Simulation summary

Q: What does DFT-r2SCAN give for monoclinic AlGa4In (C2/m, No. 12)?
A: The lightness in the CIE L*a*b* color space is 90, the colour parameter a* is 0.00, the CIE b* is 1 and the chroma C* is 1.

Task: estimate the DFT-r2SCAN result for cubic GaIrRhMn (F-43m, No. 216).
Answer: lightness in the CIE L*a*b* color space 76, colour parameter a* 0.00, CIE b* 1 and chroma C* 1

Q: What does DFT-r2SCAN give for cubic Ti3Si (Pm-3m, No. 221)?
A: The lightness in the CIE L*a*b* color space is 79, the colour parameter a* is -5, the CIE b* is 1 and the chroma C* is 5.

Q: What does DFT-r2SCAN give for Hf2Ru5SiB2 (P4/mbm)?
A: The lightness in the CIE L*a*b* color space is 73, the colour parameter a* is 2, the CIE b* is -2 and the chroma C* is 3.

Q: What does DFT-r2SCAN give for tetragonal In6AgLa (P4/mmm, No. 123)?
A: The lightness in the CIE L*a*b* color space is 84, the colour parameter a* is -1, the CIE b* is -3 and the chroma C* is 3.

Task: estimate the DFT-r2SCAN result for MgAuIn (F-43m).
Answer: lightness in the CIE L*a*b* color space 92, colour parameter a* -11, CIE b* 40 and chroma C* 42

Q: What does DFT-r2SCAN give for tetragonal In3IrSc4 (P4/mmm, No. 123)?
A: The lightness in the CIE L*a*b* color space is 75, the colour parameter a* is -1, the CIE b* is 3 and the chroma C* is 3.

Task: estimate the DFT-r2SCAN result for cubic AuMn4S8 (F-43m, No. 216).
Answer: lightness in the CIE L*a*b* color space 67, colour parameter a* 2, CIE b* -2 and chroma C* 3

Task: estimate the DFT-r2SCAN result for trigonal Al2Pt2MgSr (P-3m1, No. 164).
Answer: lightness in the CIE L*a*b* color space 84, colour parameter a* -12, CIE b* 26 and chroma C* 29

Q: What does r2SCAN+rVV10 give for cubic DyPo (Fm-3m, No. 225)?
A: The lightness in the CIE L*a*b* color space is 54, the colour parameter a* is 23, the CIE b* is 4 and the chroma C* is 24.

Q: What does DFT-r2SCAN give for LaNi4Sn (Cmmm)?
A: The lightness in the CIE L*a*b* color space is 81, the colour parameter a* is 2, the CIE b* is 8 and the chroma C* is 8.

Task: estimate the DFT-r2SCAN result for rhombohedral Al2Ga3Ag6 (R-3m, No. 166).
Answer: lightness in the CIE L*a*b* color space 91, colour parameter a* -1, CIE b* 1 and chroma C* 1

Q: What does DFT-r2SCAN give for rhombohedral SnRh2Ac (R-3m, No. 166)?
A: The lightness in the CIE L*a*b* color space is 78, the colour parameter a* is -2, the CIE b* is 2 and the chroma C* is 3.

Task: estimate the DFT-r2SCAN result for TaSi2 (I4/mmm).
Answer: lightness in the CIE L*a*b* color space 74, colour parameter a* 1, CIE b* 3 and chroma C* 3

Q: What does r2SCAN+rVV10 give for trigonal Ba2Se (P-3m1, No. 164)?
A: The lightness in the CIE L*a*b* color space is 40, the colour parameter a* is 3, the CIE b* is -8 and the chroma C* is 9.

Task: estimate the DFT-r2SCAN result for orthorhombic GaMg14Sb (Amm2, No. 38).
Answer: lightness in the CIE L*a*b* color space 94, colour parameter a* 0.00, CIE b* 0.00 and chroma C* 0.00

Q: What does DFT-r2SCAN give for tetragonal Ru5TiSc4 (P4/mmm, No. 123)?
A: The lightness in the CIE L*a*b* color space is 73, the colour parameter a* is 0.00, the CIE b* is -2 and the chroma C* is 2.

Task: estimate the DFT-r2SCAN result for Zr2ZnIn5 (Pbam).
Answer: lightness in the CIE L*a*b* color space 80, colour parameter a* -6, CIE b* -2 and chroma C* 6

Q: What does DFT-r2SCAN give for Ba3Ag4Ge2 (C2/m)?
A: The lightness in the CIE L*a*b* color space is 78, the colour parameter a* is -2, the CIE b* is 22 and the chroma C* is 22.

Q: What does DFT-r2SCAN give for trigonal Au2Ca3Sb (P-3m1, No. 164)?
A: The lightness in the CIE L*a*b* color space is 77, the colour parameter a* is 5, the CIE b* is 5 and the chroma C* is 7.

Task: estimate the DFT-r2SCAN result for rhombohedral AlAgMgBa (R3m, No. 160).
Answer: lightness in the CIE L*a*b* color space 74, colour parameter a* 13, CIE b* 5 and chroma C* 14

Task: estimate the DFT-r2SCAN result for HfRhPtAl (I-4m2).
Answer: lightness in the CIE L*a*b* color space 79, colour parameter a* -4, CIE b* 4 and chroma C* 5

Task: estimate the DFT-r2SCAN result for orthorhombic GaIn5Ca6 (Cmmm, No. 65).
Answer: lightness in the CIE L*a*b* color space 81, colour parameter a* 10, CIE b* 4 and chroma C* 10

Task: estimate the DFT-r2SCAN result for monoclinic Cu2Pd6Ge (C2/m, No. 12).
Answer: lightness in the CIE L*a*b* color space 84, colour parameter a* 0.00, CIE b* 6 and chroma C* 6

Q: What does DFT-r2SCAN give for cubic Ga12RhY4 (Im-3m, No. 229)?
A: The lightness in the CIE L*a*b* color space is 80, the colour parameter a* is 3, the CIE b* is -2 and the chroma C* is 3.

Task: estimate the r2SCAN+rVV10 result for rhombohedral BiSn2In (R3m, No. 160).
Answer: lightness in the CIE L*a*b* color space 90, colour parameter a* 1, CIE b* 1 and chroma C* 2

Q: What does DFT-r2SCAN give for hexagonal PtTmAs (P63/mmc, No. 194)?
A: The lightness in the CIE L*a*b* color space is 71, the colour parameter a* is 5, the CIE b* is 3 and the chroma C* is 5.

Q: What does DFT-r2SCAN give for tetragonal Zn2AgNb (P4/mmm, No. 123)?
A: The lightness in the CIE L*a*b* color space is 75, the colour parameter a* is 2, the CIE b* is 3 and the chroma C* is 4.

Task: estimate the DFT-r2SCAN result for tetragonal Ga2ZnNb (P4/mmm, No. 123).
Answer: lightness in the CIE L*a*b* color space 74, colour parameter a* 3, CIE b* 4 and chroma C* 5

Q: What does DFT-r2SCAN give for Hf6ZnAl (P4/mmm)?
A: The lightness in the CIE L*a*b* color space is 82, the colour parameter a* is -1, the CIE b* is 3 and the chroma C* is 3.

Task: estimate the DFT-r2SCAN result for orthorhombic Rh4Zr3Ge2Si2 (Immm, No. 71).
Answer: lightness in the CIE L*a*b* color space 78, colour parameter a* -2, CIE b* 3 and chroma C* 3

Task: estimate the DFT-r2SCAN result for monoclinic Zr2Se2S (C2/c, No. 15).
Answer: lightness in the CIE L*a*b* color space 60, colour parameter a* 5, CIE b* -3 and chroma C* 6